Calculated properties

According to SevenNet-l3i5 (machine-learned potential), AuPt3Ru2V2 (Fmmm, #69) has an elastic Debye temperature of 321.6 K.
At the PET-OMAD-S+D3(BJ) (machine-learned potential) level, ordered ZnS0.8Te0.2 (Imm2, #44) shows an elastic Debye temperature of 315.8 K.
At the DFT-PBEsol level, ordered PbSe0.8Te0.2 (C2/m, #12) shows an elastic Debye temperature of 200.2 K.
According to hybrid DFT (HSE06), ZnNiRhHf (I-4m2, #119) has an elastic Debye temperature of 326.6 K.